DFT results

| formula | symmetry | theory | net magnetic moment [μB per atom] |
|---|---|---|---|
| WRe2C | P-6m2, no. 187 | DFT-r2SCAN | 0.00 |
| Cs2SrCdBiAs | Pbam, no. 55 | r²SCAN+rVV10 | 0.00 |